DFT results

At the HSE06 level, gold at an interstitial site (Au$_{\mathrm{i}}$) in m-hafnium dioxide (charge +2, spin 1/2, about Ci symmetry, nucleus: Au with 4 O at 2.09 to 2.10 Å and 2 Hf at 2.61 Å, part of the defect and with the most spin) (remark: this charge is never the stable one) shows a net spin on the atom (in its Voronoi cell) of 0.451 electrons, a net s spin on the atom (in its PAW sphere) of -0.023 electrons, a net p spin on the atom (in its PAW sphere) of -0.017 electrons and a net d spin on the atom (in its PAW sphere) of 0.481 electrons.
According to HSE06, a carbon-vacancy complex (v$_{\mathrm{Si}}$–C$_{\mathrm{Si}}$) in diamond cubic silicon in Fd$\bar{3}$m, no. 227 (charge -1, spin 1/2, about Cs symmetry, nucleus: Si with 4 Si at 2.35 to 2.36 Å, 5.88 Å from the atom with the most spin) has a net spin on the atom (in its Voronoi cell) of 0.016 electrons, a net s spin on the atom (in its PAW sphere) of 0.002 electrons and a net p spin on the atom (in its PAW sphere) of 0.005 electrons.